Q: What does DD-PBE0 give for substitutional Cl at the O site in a-InGaZnO with In:Ga:Zn = 1:2:1 (on a threefold-coordinated O site with Ga (1.84, 1.87 Å) and Zn (2.33 Å) neighbors in the pristine host) (remark: a learned potential made the glass; not checked against measurements; one site in one model)?
A: The Fermi level, counted upwards from the conduction band minimum, at which the ion takes two electrons and parts into a neutral O vacancy and a distant ion (charge +1) is 0.30 eV.

Q: What does DD-PBE0 give for substitutional F at the O site in a-InGaZnO with In:Ga:Zn = 3:2:1 (at an O site originally bonded to Ga at 1.88 Å, Zn at 2.15 Å, In at 2.17 Å, Ga at 2.25 Å) (remark: a learned potential made the glass; not checked against measurements; one site in one model)?
A: The Fermi level, counted upwards from the conduction band minimum, at which the ion takes two electrons and parts into a neutral O vacancy and a distant ion (charge +1) is 0.03 eV.

Q: What does r2SCAN give for the fluorine-on-oxygen substitutional defect in InGaZnO4 (amorphous, low density, 5.53 g/cm³) (O site originally coordinated by Zn (1.96 Å) and two In (2.05 and 2.07 Å)) (remark: a learned potential made the glass; not checked against measurements; one site in one model)?
A: The Fermi level, counted upwards from the conduction band minimum, at which the ion takes two electrons and parts into a neutral O vacancy and a distant ion (charge +1) is 0.57 eV.

Q: What does DD-PBE0 give for Cl on O's site in amorphous In-Ga-Zn oxide (In:Ga:Zn = 1:3:6) (at an O site originally bonded to Ga at 1.83 Å, Zn at 1.94 Å, Zn at 1.94 Å, Zn at 2.40 Å) (remark: a learned potential made the glass; not checked against measurements; one site in one model)?
A: The Fermi level, counted upwards from the conduction band minimum, at which the ion takes two electrons and parts into a neutral O vacancy and a distant ion (charge +1) is -0.32 eV.